First-principles data

At the ωB97M-V/SMD//B3LYP-D4 with no outer waters level, aqueous [Mg(C6H5O7)(OH)(H2O)2]²⁻ (octahedral, singlet, ligand bound by 1 alcohol OH and 2 carboxyl O, protonated at coordinated alcohol O; ligand, in any protonation state: citrate) shows a lowest Wiberg bond index (WBI) among the Mg–carboxyl O bonds of 0.09, a maximum bond order (Wiberg) between Mg and a coordinated carboxyl O of 0.10, a Wiberg bond order from Mg to the ligand's alcohol OH of 0.08, a WBI of the Mg–O(hydroxide) bond of 0.14 and a Wiberg bond order between Mg and coordinated water of 0.08.